Simulation summary

Within r²SCAN, MgLa2YN (P4/mmm, tetragonal) is found to have a density of states N(E) averaged over approximately EF ± 0.4 eV of 0.772 states/eV per atom.
Within r²SCAN, a neutral Au monovacancy (V_Au) in ScNi2Au (P4/mmm, tetragonal) (32-atom cell) (remark: doubtful) is found to have a density of states N(E) averaged over approximately EF ± 0.4 eV of 0.175 states/eV per atom.
Within r²SCAN, a Ta-for-Ti substitution (Ta_Ti) in Ti4Ir7Si6 (Im-3m, cubic) (1 in 8) is found to have a density of states N(E) averaged over approximately EF ± 0.4 eV of 0.771 states/eV per atom.
Within r²SCAN, an Ir-for-Rh substitution (Ir_Rh) (site 1 of 5) in Rh12CoNi3 (P4/mmm, tetragonal) (8.33% Ir) is found to have a density of states N(E) averaged over approximately EF ± 0.4 eV of 1.085 states/eV per atom, a near-EF spin polarization of -20.39 % and a largest single-site spin moment (m_max) of 2.132 Bohr magnetons.